Crystal; Symmetry; Method; Result
tetragonal Al4Ag5; #139; PET-MAD-S 1.6 (machine-learned potential); B_0 88 GPa
trigonal Ca2AsI; #156; GW (G0W0@PBE); calculated E_gap 2.95 eV
orthorhombic PdPtCo2; #47; AM05; net magnetization 1.10 μB per atom
orthorhombic NiGd2PbO5; #71; PBEsol; "near-Fermi-level density of states (DOS, window half-width ≈ 0.2 eV) 0.225 states/eV per atom; spin polarisation in the vicinity of the Fermi level -47.43 %; largest atomic spin magnetic moment 6.767 Bohr magnetons"